{"formula": "polar orthorhombic (Pca21) Hf0.5Zr0.5O2 with La on 6.25% of the cation sites and H on 3.12% of the anion sites", "case": "stress-free, one quasi-random Hf15Zr15La2O62H2 cell", "xc": "hybrid DFT (HSE06)", "remark": "not checked against measurements", "B_VRH [GPa]": 200, "Hill-averaged shear modulus [GPa]": 104}
{"formula": "rhombohedral LaAlO3", "sg": "R-3c", "case": "Nb on Al's site, with the pure elements as reservoirs", "xc": "hybrid DFT (HSE06)", "remark": "a hybrid suits this metal reservoir poorly; not checked against measurements", "formation energy (EF = Eg/2) [eV]": 0.95, "stable charge state q at midgap EF [e]": 2, "formation energy at the VBM for charge state +2 [eV]": -4.53, "formation energy at the VBM for charge state +1 [eV]": -0.59, "formation energy at the VBM for charge state 0 [eV]": 3.90, "formation energy at the VBM for charge state -1 [eV]": 8.95}